{"formula": "In-Ga-Zn oxide (amorphous, 3:1:2 metal atomic ratio)", "case": "In atom (bonded to 6 O; 3.45 Å from the defect) at interstitial H (charge +1; as a hydroxyl; nearest metals In at 2.4 Å, In at 2.6 Å, In at 2.8 Å, In at 2.9 Å and In at 3.4 Å)", "xc": "HSE06 on r²SCAN geometries", "remark": "such values missed their lab check, which had only other elements; a learned potential made the glass", "quadrupole coupling constant C_Q of ¹¹⁵In [MHz]": 212}
{"formula": "In-Ga-Zn oxide (amorphous, 2:3:1 metal atomic ratio)", "case": "In atom (bonded to 6 O; 3.75 Å from the defect) at interstitial H (charge -1; as H on metal; nearest metals In at 1.8 Å, Ga at 1.8 Å, Zn at 2.8 Å, Ga at 3.0 Å and In at 3.1 Å)", "xc": "HSE06 on r²SCAN geometries", "remark": "such values missed their lab check, which had only other elements; a learned potential made the glass; usually not the lowest form at this charge", "quadrupole coupling constant C_Q of ¹¹⁵In [MHz]": -238}
{"formula": "low-density amorphous InGaZnO4 (5.24 g/cm³)", "case": "In atom (bonded to 7 O at 2.11 to 2.63 Å), quenched structure 2, no defects", "xc": "HSE06 on r²SCAN geometries", "remark": "such values missed their lab check, which had only other elements; a learned potential made the glass", "quadrupole coupling constant C_Q of ¹¹⁵In [MHz]": 189}
{"formula": "amorphous In-Ga-Zn oxide (In:Ga:Zn = 3:2:1)", "case": "In atom (bonded to 5 O; 3.79 Å from the defect) at an O vacancy (charge 0; the missing O was bonded to 2 In and 1 Ga; nearest metals In at 1.8 Å, In at 2.3 Å, Ga at 2.6 Å, Ga at 3.0 Å and Ga at 3.3 Å)", "xc": "HSE06 on r²SCAN geometries", "remark": "such values missed their lab check, which had only other elements; a learned potential made the glass; it may ionize in a larger cell", "quadrupole coupling constant C_Q of ¹¹⁵In [MHz]": -168}